Simulation summary

| crystal | symmetry | system | method | remark | result |
|---|---|---|---|---|---|
| α-Al2O3 | R-3c | substitutional Nb on the Al site (Nb_Al), charge +1, spin 1/2, about C1 symmetry, nucleus: O with 3 Al at 1.84 to 2.01 Å and 1 Nb at 1.99 Å, 1.99 Å from the atom with the most spin | DD-PBE0 on HSE06 geometries | - | Fermi contact hyperfine coupling a_iso of ¹⁷O -1.33 MHz; electron–nuclear dipolar coupling constant T for ¹⁷O (A∥ = A_iso + 2T) -7.36 MHz; e²qQ/h for ¹⁷O 1.78 MHz; atomic spin population (Voronoi partitioning) 0.059 electrons |
| monoclinic HfO2 | P2_1/c | substitutional Sn on the Hf site next to substitutional Sn on the Hf site (Sn_Hf–Sn_Hf), charge -1, spin 1/2, about C1 symmetry, nucleus: O with 3 Hf at 2.14 to 2.19 Å and 1 Sn at 2.30 Å, 2.3 Å from the atom with the most spin | DD-PBE0 on HSE06 geometries | this charge is never the stable one | Fermi contact hyperfine coupling a_iso of ¹⁷O -108 MHz; electron–nuclear dipolar coupling constant T for ¹⁷O (A∥ = A_iso + 2T) -13.3 MHz; e²qQ/h for ¹⁷O -0.95 MHz; atomic spin population (Voronoi partitioning) 0.100 electrons |
| HfZrO4 | Pc | Ga on Hf's site next to La on Hf's site, polar orthorhombic phase, Hf and Zr in alternate (001) planes, charge -1, spin 1/2, about C1 symmetry, nucleus: O with 1 Ga at 1.93 Å, 1 O at 2.09 Å, 1 Zr at 2.13 Å and 1 La at 2.44 Å, 2.09 Å from the atom with the most spin | HSE06 | this charge is never the stable one | Fermi contact hyperfine coupling a_iso of ¹⁷O -75.2 MHz; electron–nuclear dipolar coupling constant T for ¹⁷O (A∥ = A_iso + 2T) -71.3 MHz; atomic spin population (Voronoi partitioning) 0.438 electrons; s-orbital spin population in the atom's PAW sphere 0.012 electrons; p-orbital spin population in the atom's PAW sphere 0.376 electrons |
| baddeleyite (ZrO2) | - | substitutional F on the O site next to substitutional N on the O site (F_O–N_O), charge -1, spin 1/2, on the O site with 4 Zr at a mean 2.21 Å and the O site with 3 Zr at a mean 2.09 Å, about C1 symmetry, nucleus: O with 4 Zr at 2.14 to 2.30 Å, 2.14 Å from the atom with the most spin | r2SCAN on HSE06 geometries | in a test radical the isotropic part was over 25% off the all-electron value | Fermi contact hyperfine coupling a_iso of ¹⁷O -3.91 MHz; electron–nuclear dipolar coupling constant T for ¹⁷O (A∥ = A_iso + 2T) -6.01 MHz |
| beta-Ga2O3 | C2/m | Ca on Ga's site next to Ge on Ga's site, charge +1, spin 1/2, on the Ga site with 4 O at a mean 1.84 Å and the Ga site with 6 O at a mean 2.00 Å, about C1 symmetry, nucleus: O with 3 Ga at 1.85 to 1.96 Å, 2.74 Å from the atom with the most spin | r2SCAN on HSE06 geometries | in a test radical the isotropic part was over 25% off the all-electron value | Fermi contact hyperfine coupling a_iso of ¹⁷O -10.7 MHz; electron–nuclear dipolar coupling constant T for ¹⁷O (A∥ = A_iso + 2T) -10.6 MHz |
| α-quartz SiO2 | P3221 | Re on Si's site, charge 0, spin 1/2, about C2 symmetry, nucleus: O with 1 Si at 1.62 Å and 1 Re at 1.89 Å, 1.89 Å from the atom with the most spin, mean of 2 alike | DD-PBE0 on HSE06 geometries | - | Fermi contact hyperfine coupling a_iso of ¹⁷O -2.57 MHz; electron–nuclear dipolar coupling constant T for ¹⁷O (A∥ = A_iso + 2T) -11.3 MHz; e²qQ/h for ¹⁷O -4.78 MHz; atomic spin population (Voronoi partitioning) 0.061 electrons |
| zircon-type HfSiO4 | - | substitutional La on the Hf site next to an interstitial H atom (La_Hf–H_i), charge +1, spin 1/2, about C1 symmetry, nucleus: O with 1 Si at 1.60 Å, 1 Hf at 2.12 Å and 1 La at 2.40 Å, 2.41 Å from the atom with the most spin | PBEsol on HSE06 geometries | the defect's images may have set the spin's place | Fermi contact hyperfine coupling a_iso of ¹⁷O -3.11 MHz; electron–nuclear dipolar coupling constant T for ¹⁷O (A∥ = A_iso + 2T) -17.1 MHz; e²qQ/h for ¹⁷O 3.38 MHz; atomic spin population (Voronoi partitioning) 0.102 electrons |
| hexagonal La2O3 | - | native O interstitial next to a native O interstitial (O_i–O_i), charge -1, spin 1/2, about C1 symmetry, nucleus: O with 1 O at 1.44 Å and 4 La at 2.47 to 3.11 Å, part of the defect, 5.64 Å from the atom with the most spin | r2SCAN on HSE06 geometries | this charge is never the stable one; in a test radical the isotropic part was over 25% off the all-electron value | Fermi contact hyperfine coupling a_iso of ¹⁷O 0.02 MHz; electron–nuclear dipolar coupling constant T for ¹⁷O (A∥ = A_iso + 2T) -0.23 MHz |
| tetragonal rutile SnO2 | - | substitutional Ta on the Sn site next to substitutional Zn on the Sn site (Ta_Sn–Zn_Sn), charge +1, spin 1, about C1 symmetry, nucleus: O with 2 Sn at 2.15 to 2.16 Å and 1 Zn at 2.31 Å, with the most spin | PBEsol on HSE06 geometries | not a gapped ground state in this method | Fermi contact hyperfine coupling a_iso of ¹⁷O -10.8 MHz; electron–nuclear dipolar coupling constant T for ¹⁷O (A∥ = A_iso + 2T) -42.5 MHz; e²qQ/h for ¹⁷O -6.26 MHz; atomic spin population (Voronoi partitioning) 0.603 electrons |
| anatase TiO2 | I4_1/amd | substitutional Ni on the Ti site (Ni_Ti), charge +2, spin 1, about C2 symmetry, nucleus: O with 1 Ni at 1.84 Å and 2 Ti at 2.16 to 2.37 Å, with the most spin, mean of 2 alike | HSE06 | a lower, rearranged state exists | Fermi contact hyperfine coupling a_iso of ¹⁷O -30.7 MHz; electron–nuclear dipolar coupling constant T for ¹⁷O (A∥ = A_iso + 2T) -66.2 MHz; e²qQ/h for ¹⁷O -12.9 MHz; asymmetry parameter of the electric-field-gradient (EFG) tensor 0.88; atomic spin population (Voronoi partitioning) 0.934 electrons; s-orbital spin population in the atom's PAW sphere 0.014 electrons |
| rutile GeO2 | P4_2/mnm | substitutional Mn on the Ge site (Mn_Ge), charge -1, spin 2, about D2h symmetry, nucleus: O with 3 Ge at 1.84 to 1.90 Å, 4.4 Å from the atom with the most spin, mean of 2 alike | r2SCAN on HSE06 geometries | in a test radical the isotropic part was over 25% off the all-electron value | Fermi contact hyperfine coupling a_iso of ¹⁷O -4.97 MHz; electron–nuclear dipolar coupling constant T for ¹⁷O (A∥ = A_iso + 2T) -0.22 MHz |
| MgO | Fm-3m | substitutional Ga on the Mg site next to substitutional Li on the Mg site (Ga_Mg–Li_Mg), charge -1, spin 1/2, about C2v symmetry, nucleus: O with 5 Mg at 2.02 to 2.10 Å, 2.34 Å from the atom with the most spin, mean of 2 alike | PBEsol on HSE06 geometries | this charge is never the stable one | Fermi contact hyperfine coupling a_iso of ¹⁷O -108 MHz; electron–nuclear dipolar coupling constant T for ¹⁷O (A∥ = A_iso + 2T) -9.62 MHz; e²qQ/h for ¹⁷O -0.67 MHz; atomic spin population (Voronoi partitioning) 0.075 electrons |
| sinoite (Si2N2O) | - | substitutional C on the N site next to substitutional P on the Si site (C_N–P_Si), charge +1, spin 1/2, about C1 symmetry, nucleus: O with 1 P at 1.56 Å and 1 Si at 1.69 Å, 2.63 Å from the atom with the most spin | HSE06 | - | Fermi contact hyperfine coupling a_iso of ¹⁷O -25.2 MHz; electron–nuclear dipolar coupling constant T for ¹⁷O (A∥ = A_iso + 2T) -5.22 MHz; e²qQ/h for ¹⁷O -7.39 MHz; asymmetry parameter of the electric-field-gradient (EFG) tensor 0.13; atomic spin population (Voronoi partitioning) 0.031 electrons; s-orbital spin population in the atom's PAW sphere 0.003 electrons |
| cubic Y2O3 | - | substitutional F on the O site next to substitutional F on the O site (F_O–F_O), charge +1, spin 1/2, about C1 symmetry, nucleus: O with 4 Y at 2.22 to 2.33 Å, 4.23 Å from the atom with the most spin | PBEsol on HSE06 geometries | this charge is never the stable one | Fermi contact hyperfine coupling a_iso of ¹⁷O -11.6 MHz; electron–nuclear dipolar coupling constant T for ¹⁷O (A∥ = A_iso + 2T) -1.68 MHz; e²qQ/h for ¹⁷O -0.61 MHz; atomic spin population (Voronoi partitioning) 0.039 electrons |
| B4 ZnO | - | substitutional Cu on the Zn site next to substitutional Na on the Zn site (Cu_Zn–Na_Zn), charge -1, spin 1/2, about Cs symmetry, nucleus: O with 1 Cu at 1.86 Å, 2 Zn at 1.92 Å and 1 Na at 2.22 Å, 1.86 Å from the atom with the most spin | DD-PBE0 on HSE06 geometries | - | Fermi contact hyperfine coupling a_iso of ¹⁷O -30.1 MHz; electron–nuclear dipolar coupling constant T for ¹⁷O (A∥ = A_iso + 2T) -18.8 MHz; e²qQ/h for ¹⁷O 4.15 MHz; atomic spin population (Voronoi partitioning) 0.109 electrons |